DFT results

Formula & Space group & Theory & Energy relative to the fcc structure [meV/atom] \\
\hline
bcc Cu & - & RPA@r2SCAN & 44.96 \\
Pt & #194 & PET-OMat-S (machine-learned potential) & 27.02 \\